monoclinic ZrO2 (P21/c), Ru on Zr's site, charge -1, spin 1/2, about C1 symmetry, nucleus: Ru with 6 O at 1.99 to 2.23 Å, part of the defect and with the most spin by DD-PBE0 on HSE06 geometries (remark: not checked against measurements; the sign means little, as η is near 1) -> CQ(¹⁰¹Ru) 138 MHz